{"formula": "CuAgGa4As2Te4", "sg": "C222", "xc": "HSE06", "mean distance from Ag to its 4 nearest neighbours [Å]": 2.733}
{"formula": "Sr2Lu2AgAuS6", "sg": "Amm2", "xc": "r²SCAN", "mean distance from Ag to its 4 nearest neighbours [Å]": 2.494}
{"formula": "Ag2CdSnS2Se2", "sg": "C2", "xc": "r²SCAN", "mean distance from Ag to its 4 nearest neighbours [Å]": 2.599}
{"formula": "AgBSe2", "sg": "C2/m", "xc": "r²SCAN", "mean distance from Ag to its 4 nearest neighbours [Å]": 2.672}
{"formula": "Ag2CdSiSe3Te", "sg": "Cm", "xc": "HSE06", "mean distance from Ag to its 4 nearest neighbours [Å]": 2.694}
{"formula": "NaAgCd4Ga2Se8", "sg": "Pm", "xc": "HSE06", "mean distance from Ag to its 4 nearest neighbours [Å]": 2.703, "mean distance from Na to its 4 nearest neighbours [Å]": 2.815}
{"formula": "Sr2AgAuCu2Si4", "sg": "C222", "xc": "PBEsol", "mean distance from Ag to its 4 nearest neighbours [Å]": 2.516}